Computed values

1. Pt2SeS (Fmmm): r²SCAN (remark: doubtful: the cell and its end members may not have kept one structure) PtS–PtSe mixing energy (P42/mmc endmembers as reference) 23.59 meV atom⁻¹
2. Pt4Se3S (I-42m): r2SCAN+rVV10 (remark: doubtful: it includes the strain energy of another functional's geometry) PtS–PtSe mixing energy (P42/mmc endmembers as reference) 14.69 meV atom⁻¹